Computed values

[DFT-PBEsol] HfTiC2 [R-3m], neutral Ti vacancy, 28-atom cell, from the pure elements: formation energy = 9.3 eV
[DFT-PBEsol] Nb2CN(10-10) slab [R-3m], t_film = 3.6 Å: mean distance to the nearest neighbour = 2.055 Å, distance between the film's outermost nuclei = 2.235 Å, shortest distance between two atoms = 1.998 Å
[DFT (LDA)] ZnMg3O4 [Cmmm], neutral magnesium-on-zinc antisite (Mg_{Zn}), biaxially strained by -1% in the (001) plane ({110} in cubic notation), cell of 32 atoms, elemental reference states (remark: doubtful: it includes the strain energy of another functional's geometry): formation energy = -2.7 eV
[GW (G0W0 from PBE)] Sn2KRbO3 [R-3m]: calculated band gap = 1.6 eV
[DFT-PBEsol] GaInSe2, neutral missing selenium atom (v_{Se}) (next to 1 Ga and 2 In) in a sheet, 48-atom simulation cell, with respect to the elemental phases: formation energy = 1.7 eV
[LDA (VWN)] CdO [Fm-3m] (remark: doubtful): density of states within about 0.4 eV of the Fermi level = 0.048 states/eV per atom
[DFT-PBE] SnSi3(010) slab [Fmm2], film thickness: 14.4 Å, termination: H: ionization potential = 4.4 eV
[PBE+D3(BJ)] beta-silicon nitride [P63/m], germanium on the nitrogen site (Ge_{N}) (site 2 of 2), on 1 of 16 sublattice sites (remark: doubtful): net spin moment of the cell = 0.333 μB, largest spin moment on one atom = 0.054 μB
[DFT-r2SCAN] ZnHg4CdSe3Te3 [Cm]: energy of mixing from Cd5ZnSe3Te3 and Hg5ZnSe3Te3 in the Cm structure = -3.374 meV/atom
[PBE+D3(BJ)] CdPtSb3 [I4mm], two-dimensional structure, 3-layer stack (remark: doubtful): work function = 4.3 eV
[r²SCAN+rVV10] HfZnNa2O4 [C2/m], lanthanum on the hafnium site (La_{Hf}), 25% La-doped (remark: doubtful): net spin moment of the cell = 1 μB
[DFT-PBE] Cd4SeS2Te [Pm]: mean distance from S to its 4 nearest neighbours = 2.591 Å, mean distance from Se to its 4 nearest neighbours = 2.691 Å
[MACE-MPA-0+D3(BJ) (machine-learned potential)] Zn2MgSe3 [P3m1], neutral interstitial magnesium (Mg_{i}), 24-atom simulation cell, with respect to the elemental phases: formation energy = 1.3 eV
[MACE-MPA-0 (machine-learned potential)] NbTiZrN3(11-20) slab [P3m1], t_film = 6.2 Å: surface energy = 2.1 J/m2
[DFT (LDA)] CoNi3Si8 [Cmmm]: density of states within about 0.4 eV of the Fermi level = 0.216 states/eV per atom
[r²SCAN+rVV10] Pb2Ag5O6 [P-31m]: density of states within about 0.4 eV of the Fermi level = 0.102 states/eV per atom